Crystal, Case, Functional, Result
first-order saddle point along the gas-phase silylation pathway from InCl3 + Si2Cl6 to In(SiCl3)Cl2 + SiCl4, on the singlet potential energy surface, ωB97X-D3(BJ), distance between the In and Cl atoms of the bond being broken 2.57 angstrom; bond order (Mayer) of the In–Cl bond undergoing cleavage 0.39; length of the breaking Si–Si bond 2.65 angstrom; Mayer bond-order index for the dissociating Si-Si bond 0.56; forming In–Si bond length 2.85 angstrom; Mayer bond order of the forming In-Si bond 0.27
prereaction complex for gas-phase formation of In(NH2)3 and HCl from In(NH2)2Cl and NH3 by protonolysis, total electron spin 0, ωB97X-D3(BJ), interatomic distance R(In-Cl) for the bond cleaved during the reaction 2.37 angstrom; Mayer bond order of the In–Cl bond broken in the reaction 0.89; interatomic distance R(H-N) for the bond cleaved during the reaction 1.02 angstrom; Mayer bond order of the H–N bond broken in the reaction 0.96; In-N internuclear distance for the bond formed in going from reactants to products 2.31 angstrom; In-N Mayer bond order (bond formed by the reaction) 0.39